DFT results

Calculations on scheelite gadolinium orthovanadate with r²SCAN and HSE06 yield a wavenumber of the most intense infrared band of 748 cm^-1, an IR intensity of the most intense mode of 3530 km/mol, a total intensity of the IR-active modes of 6426 km/mol and a maximum polar-mode LO frequency ωLO of 928 cm^-1. Calculations on Ag2Zn(CO3)2 (space group R-3) with r2SCAN yield a wavenumber of the most intense infrared band of 1375 cm^-1, an IR intensity of the most intense mode of 7437 km/mol, a total intensity of the IR-active modes of 8906 km/mol and a maximum polar-mode LO frequency ωLO of 1514 cm^-1. Calculations on manganous nitrate (Mn(NO3)2) (space group Pa-3, No. 205) with r²SCAN+U and HSE06 yield a wavenumber of the most intense infrared band of 1379 cm^-1, an IR intensity of the most intense mode of 4512 km/mol, a total intensity of the IR-active modes of 5224 km/mol and a maximum polar-mode LO frequency ωLO of 1476 cm^-1. Calculations on Ba1 Er2 Se4 (space group Pnma, No. 62) with r²SCAN+rVV10 and r²SCAN yield a wavenumber of the most intense infrared band of 130 cm^-1, an IR intensity of the most intense mode of 277 km/mol, a total intensity of the IR-active modes of 1704 km/mol and a maximum polar-mode LO frequency ωLO of 221 cm^-1. Calculations on Zr5Ti7O24 (space group P2) with r2SCAN yield a wavenumber of the most intense infrared band of 391 cm^-1, an IR intensity of the most intense mode of 9531 km/mol, a total intensity of the IR-active modes of 63898 km/mol and a maximum polar-mode LO frequency ωLO of 829 cm^-1. With r²SCAN+U and HSE06, we obtain for Fe1 K1 Na1 O10 Si4 (space group P-1, No. 2) a wavenumber of the most intense infrared band of 1016 cm^-1, an IR intensity of the most intense mode of 1816 km/mol, a total intensity of the IR-active modes of 10870 km/mol and a maximum polar-mode LO frequency ωLO of 1183 cm^-1. Calculations on Ba5 F1 Mn3 O12 (space group P6_3/m, No. 176) with r²SCAN+U and HSE06 yield a wavenumber of the most intense infrared band of 764 cm^-1, an IR intensity of the most intense mode of 5206 km/mol, a total intensity of the IR-active modes of 12356 km/mol and a maximum polar-mode LO frequency ωLO of 853 cm^-1. With r2SCAN, we obtain for Au1 Cs3 Ge4 (space group Pmmn, No. 59) a wavenumber of the most intense infrared band of 80 cm^-1, an IR intensity of the most intense mode of 65.4 km/mol, a total intensity of the IR-active modes of 258 km/mol and a maximum polar-mode LO frequency ωLO of 265 cm^-1. Calculations on Li3 Nb4 O12 (space group P1, No. 1) with r²SCAN and HSE06 yield a wavenumber of the most intense infrared band of 552 cm^-1, an IR intensity of the most intense mode of 4809 km/mol, a total intensity of the IR-active modes of 31619 km/mol and a maximum polar-mode LO frequency ωLO of 918 cm^-1. Calculations on Al3 Ca3 N5 (space group P-1, No. 2) with r2SCAN yield a wavenumber of the most intense infrared band of 601 cm^-1, an IR intensity of the most intense mode of 2195 km/mol, a total intensity of the IR-active modes of 11254 km/mol and a maximum polar-mode LO frequency ωLO of 873 cm^-1. With r²SCAN+rVV10 and r²SCAN, we obtain for Ba2 Bi1 In1 Se5 (space group Cmc2_1, No. 36) a wavenumber of the most intense infrared band of 72 cm^-1, an IR intensity of the most intense mode of 344 km/mol, a total intensity of the IR-active modes of 2141 km/mol and a maximum polar-mode LO frequency ωLO of 238 cm^-1. With r²SCAN+U and HSE06, we obtain for Co1 O5 Ru1 Sr1 (space group C2/c, No. 15) a wavenumber of the most intense infrared band of 523 cm^-1, an IR intensity of the most intense mode of 2934 km/mol, a total intensity of the IR-active modes of 15348 km/mol and a maximum polar-mode LO frequency ωLO of 784 cm^-1. With r2SCAN, we obtain for lithium calcium germanate (Li2CaGeO4) (space group I-42m, No. 121) a wavenumber of the most intense infrared band of 499 cm^-1, an IR intensity of the most intense mode of 1216 km/mol, a total intensity of the IR-active modes of 4342 km/mol and a maximum polar-mode LO frequency ωLO of 819 cm^-1. With r2SCAN, we obtain for sodium hexafluoroplatinate(IV) (Na2PtF6) (space group P321, No. 150) a wavenumber of the most intense infrared band of 560 cm^-1, an IR intensity of the most intense mode of 644 km/mol, a total intensity of the IR-active modes of 1380 km/mol and a maximum polar-mode LO frequency ωLO of 618 cm^-1. Calculations on CsTa(PO4)2 (space group C2/m) with r2SCAN yield a wavenumber of the most intense infrared band of 899 cm^-1, an IR intensity of the most intense mode of 4118 km/mol, a total intensity of the IR-active modes of 13656 km/mol and a maximum polar-mode LO frequency ωLO of 1290 cm^-1. Calculations on Sr3HoRhO6 (space group R-3c) with r2SCAN yield a wavenumber of the most intense infrared band of 400 cm^-1, an IR intensity of the most intense mode of 1356 km/mol, a total intensity of the IR-active modes of 6413 km/mol and a maximum polar-mode LO frequency ωLO of 602 cm^-1.